Computed values

Formula; Space group; Theory; Result
orthorhombic intermetallic Sc3Mg2Ru; Cmmm; r²SCAN; "Sc 3d PDOS per atom integrated over occupied states 2.0; occupied Sc 3d band center relative to the Fermi level -1.46 eV; Ru 4d PDOS per atom integrated over occupied states 7.6; occupied Ru 4d band center relative to the Fermi level -2.16 eV"
Na2CeCl5; Cmcm; r²SCAN+U; "Ce 5d PDOS per atom integrated over occupied states 1.5; Ce 4f PDOS per atom integrated over occupied states 1.2; mean energy of the filled cerium 4f states measured from the valence band edge -0.21 eV; Cl 3p PDOS per atom integrated over occupied states 5.6; mean energy of the filled chlorine 3p states measured from the valence band edge -2.81 eV"
rhombohedral intermetallic YCu9Ag2; R-3m; r²SCAN; "Y 4d PDOS per atom integrated over occupied states 2.3; occupied Y 4d band center relative to the Fermi level -2.96 eV; Cu 3d PDOS per atom integrated over occupied states 9.8; occupied Cu 3d band center relative to the Fermi level -3.06 eV; Ag 4d PDOS per atom integrated over occupied states 9.9; occupied Ag 4d band center relative to the Fermi level -4.85 eV"
MgTiZn6; P4/mmm; r²SCAN; "Ti 3d PDOS per atom integrated over occupied states 3.5; occupied Ti 3d band center relative to the Fermi level -1.39 eV; Zn 3d PDOS per atom integrated over occupied states 10; occupied Zn 3d band center relative to the Fermi level -7.57 eV"
cubic intermetallic YbNiCu4; F-43m; r²SCAN; "Yb 5d PDOS per atom integrated over occupied states 2.5; occupied Yb 5d band center relative to the Fermi level -3.29 eV; Yb 4f PDOS per atom integrated over occupied states 13.7; occupied Yb 4f band center relative to the Fermi level -0.32 eV; Ni 3d PDOS per atom integrated over occupied states 9.0; occupied Ni 3d band center relative to the Fermi level -0.98 eV"
tetragonal Mn2Co2Ni2InGa; P-4m2; r²SCAN; "Mn 3d PDOS per atom integrated over occupied states 5.7; occupied Mn 3d band center relative to the Fermi level -2.48 eV; Co 3d PDOS per atom integrated over occupied states 7.9; occupied Co 3d band center relative to the Fermi level -1.89 eV; Ni 3d PDOS per atom integrated over occupied states 8.9; occupied Ni 3d band center relative to the Fermi level -2.11 eV"
monoclinic nickel gallium silicide (Ni8Ga2Si); C2/m; r²SCAN; "Si 3p PDOS per atom integrated over occupied states 3.1; occupied Si 3p band center relative to the Fermi level -4.94 eV"
Cs4HgSb2; R-3m; r²SCAN+rVV10; "Cs 5p PDOS per atom integrated over occupied states 6.0; mean energy of the filled cesium 5p states measured from the valence band edge -9.62 eV; Hg 5d PDOS per atom integrated over occupied states 9.9; mean energy of the filled mercury 5d states measured from the valence band edge -7.12 eV; Sb 5s PDOS per atom integrated over occupied states 1.8; mean energy of the filled antimony 5s states measured from the valence band edge -7.93 eV"
orthorhombic La3CAs; Cmcm; r²SCAN+rVV10; "La 5d PDOS per atom integrated over occupied states 2.1; La 4f PDOS per atom integrated over occupied states 0.2; occupied La 4f band center relative to the Fermi level -1.59 eV; C 2p PDOS per atom integrated over occupied states 3.1; occupied C 2p band center relative to the Fermi level -1.65 eV; As 4s PDOS per atom integrated over occupied states 1.5"
tetragonal palladium indium sulfide (Pd5InS); P4/mmm; r²SCAN; "S 3p PDOS per atom integrated over occupied states 4.4; occupied S 3p band center relative to the Fermi level -6.03 eV"
orthorhombic Y3AsO6; Cmc2_1; r²SCAN; "Y 4d PDOS per atom integrated over occupied states 1.2; mean energy of the filled yttrium 4d states measured from the valence band edge -3.27 eV; As 4s PDOS per atom integrated over occupied states 1.3; mean energy of the filled arsenic 4s states measured from the valence band edge -7.36 eV; As 4p PDOS per atom integrated over occupied states 1.7; mean energy of the filled arsenic 4p states measured from the valence band edge -4.56 eV"
cubic radium platinum scandium oxide (Ra2PtScO6); Fm-3m; r²SCAN; "Pt 5d PDOS per atom integrated over occupied states 7.4; occupied Pt 5d band center relative to the Fermi level -4.48 eV; Sc 3d PDOS per atom integrated over occupied states 1.3; occupied Sc 3d band center relative to the Fermi level -3.14 eV; O 2p PDOS per atom integrated over occupied states 5.1; occupied O 2p band center relative to the Fermi level -2.54 eV"